{"compound": "Au(111) (clean surface)", "system": "Mo atom (in Cl4Mo; bonded to 4 Cl, and to 2 Au of the surface) of the adsorbed product of the step MoCl5 → MoCl4* + Cl*, coverage 0.86 per nm²", "method": "PBEsol ΔSCF on r²SCAN+rVV10 geometries", "remark": "not checked against measurements; the real surface's full reconstruction is left out; the product may have lower forms; about the mean of a spin-split line; less sure for a transition metal in a compound", "core-level Mo 3d5/2 binding-energy shift (relative to Mo bonded to 6 C in gaseous hexacarbonylmolybdenum, after adding the adsorbate-free surface's work function) [eV]": -1.02}
{"compound": "p(2×1)-O/W(110) (0.5 ML, threefold hollow)", "system": "Mo atom (in F5Mo; bonded to 5 F, and to O of the surface) of reacted MoF6 (split into F5Mo (on O and W) and F (on W)), coverage 0.88 per nm²", "method": "RPBE ΔSCF on r²SCAN+rVV10 geometries", "remark": "not checked against measurements; other products may be lower; less sure for a transition metal in a compound", "core-level Mo 3d5/2 binding-energy shift (relative to Mo bonded to 6 F in gaseous MoF6, after adding the adsorbate-free surface's work function) [eV]": -7.74}
{"compound": "bare monoclinic HfO2(001)", "system": "Mo atom (bonded to 6 F, and to O of the surface) of intact adsorbed MoF6, coverage 0.95 per nm²", "method": "r²SCAN ΔSCF on r²SCAN+rVV10 geometries", "remark": "not checked against measurements; the surface is metastable, as it has a lower form; partly dissociated, with a bond stretched by over 18%; at best metastable, as a reacted form is lower; a bond of the surface opens; less sure, as electrons probably drifted into a level that the hole pulls down; less sure for a transition metal in a compound", "core-level Mo 3d5/2 binding-energy shift (relative to Mo bonded to 6 F in gaseous MoF6) [eV]": -3.43, "final-state (screening) part of the Mo 3d5/2 shift (relative to Mo bonded to 6 F in gaseous MoF6) [eV]": -2.47}
{"compound": "Al(111) (clean surface)", "system": "Mo atom (bonded to 5 Cl, and to Al of the surface) of intact adsorbed MoCl5, coverage 0.91 per nm²", "method": "PBEsol ΔSCF on r²SCAN+rVV10 geometries", "remark": "not checked against measurements; may be in another magnetic state; less sure for a transition metal in a compound", "core-level Mo 3d5/2 binding-energy shift (relative to Mo bonded to 6 C in gaseous hexacarbonylmolybdenum, after adding the adsorbate-free surface's work function) [eV]": -2.95}
{"compound": "Al2O3 (amorphous, 7.2 surface OH per nm²)", "system": "Mo atom (in a molecule with no bond to the surface; bonded to 12 C) of intact adsorbed Mo(C6H6)2, coverage 0.90 per nm²", "method": "r²SCAN ΔSCF on r²SCAN+rVV10 geometries", "remark": "not checked against measurements; one small patch, and a learned potential made the glass; the surface is metastable, as it has a lower form; less sure for a transition metal in a compound", "core-level Mo 3d5/2 binding-energy shift (relative to Mo bonded to 12 C in gaseous Mo(C6H6)2) [eV]": -0.51, "initial-state part of the Mo 3d5/2 shift (relative to Mo bonded to 12 C in gaseous Mo(C6H6)2) [eV]": 0.21, "final-state (screening) part of the Mo 3d5/2 shift (relative to Mo bonded to 12 C in gaseous Mo(C6H6)2) [eV]": -0.72}
{"compound": "Pt(111) (clean surface)", "system": "Mo atom (in C5MoO5; bonded to 4 C and O, and to 2 Pt of the surface) of reacted Mo(CO)6 (split into C5MoO5 (on Pt) and CO (on Pt)), coverage 0.94 per nm²", "method": "RPBE ΔSCF on r²SCAN+rVV10 geometries", "remark": "not checked against measurements; other products may be lower; less sure for a transition metal in a compound", "core-level Mo 3d5/2 binding-energy shift (relative to Mo bonded to 6 C in gaseous hexacarbonylmolybdenum, after adding the adsorbate-free surface's work function) [eV]": -1.46}
{"compound": "bare (100) face of diamond, reconstructed 2×1 with symmetric dimers", "system": "Mo atom (bonded to 2 O and 2 Cl, and to 2 C of the surface) of intact adsorbed MoO2Cl2, coverage 0.99 per nm²", "method": "HSE06 ΔSCF on r²SCAN+rVV10 geometries", "remark": "not checked against measurements; partly dissociated, with a bond stretched by over 18%; less sure, as electrons probably drifted into a level that the hole pulls down; less sure for a transition metal in a compound", "core-level Mo 3d5/2 binding-energy shift (relative to Mo bonded to 2 O and 2 Cl in gaseous MoO2Cl2) [eV]": -3.33}
{"compound": "clean β-Si3N4(0001) slab", "system": "Mo atom (in C5MoO5; bonded to 5 C, and to N and Si of the surface) of reacted Mo(CO)6 (split into C5MoO5 (on N and Si) and CO (on N and Si)), coverage 0.67 per nm²", "method": "HSE06 ΔSCF on r²SCAN+rVV10 geometries", "remark": "not checked against measurements; the surface is metastable, as it has a lower form; other products may be lower; less sure for a transition metal in a compound", "core-level Mo 3d5/2 binding-energy shift (relative to Mo bonded to 6 C in gaseous hexacarbonylmolybdenum) [eV]": -0.65}